Calculated properties

When Cd2 Hg1 S2 Te1 in I-4m2 is calculated with SevenNet-l3i5 (machine-learned potential), the lowest optical phonon at the zone centre (negative if imaginary) is 33.47 cm⁻¹.
When Al1 Cu1 Mg1 in P-62m is calculated with PET-OMat-S (machine-learned potential), the lowest optical phonon at the zone centre (negative if imaginary) is 113.0 cm⁻¹.
When Br4 Cl1 Ga2 I1 in Cm is calculated with MACE-MPA-0+D3(BJ) (machine-learned potential), the lowest optical phonon at the zone centre (negative if imaginary) is 58.53 cm⁻¹.
We ran r2SCAN meta-GGA on Cu2 Hf1 S4 Zn1 in I-42m (+1.6% biaxial strain in the (001) plane, other dimensions held) and found that its lowest optical phonon at the zone centre (negative if imaginary) is 67.88 cm⁻¹, its mean electronic relative permittivity is 7.339 and its long-wavelength refractive index (mean over directions) is 2.709.
When LiBaTlSb2 in I-4m2 is calculated with PET-OMat-S (machine-learned potential), the lowest optical phonon at the zone centre (negative if imaginary) is 46.48 cm⁻¹.
When AgCd2GaO4 in Pmn21 is calculated with r2SCAN meta-GGA, the lowest optical phonon at the zone centre (negative if imaginary) is 40.91 cm⁻¹.
When Mo1 N1 Zr1 in P31m is calculated with DFT (PBEsol), the lowest optical phonon at the zone centre (negative if imaginary) is 140.4 cm⁻¹, the resistivity from phonons at 300 K (in the basal plane) is 40.36 μΩ cm, the resistivity from phonons at 300 K (along c) is 28.75 μΩ cm, the electron-phonon coupling constant λ is 0.340 and the electrons' mean free path at 300 K is 5.401 nm.
We ran PET-OMAD-S (machine-learned potential) on Ba2CdSeO6 in Fm-3m and found that its lowest optical phonon at the zone centre (negative if imaginary) is 59.42 cm⁻¹.